When LiTlSe2 (I-42d) is calculated with HSE06, the calculated least direct gap is 1.64 eV.